DFT results

a free-standing (001) film of 6 cation layers cut from polar orthorhombic (Pca21) HfO2, polar axis c, 1×2 cell, with 2 × (OH⁻ added on the positive face and H⁺ added on the negative face), doped with 2 Dy for Hf and 1 O vacancy per 52 Å² cell, dopants in the outermost cation layer at the polarization's positive face by PBEsol on r2SCAN+rVV10 geometries (remark: the same calculation in r2SCAN+rVV10 missed its lab check; includes a lasting rearrangement of the host; the doped film is only metastable with the dopants in the middle) -> segregation energy from the film's middle (negative if favorable) -0.095 eV per Dy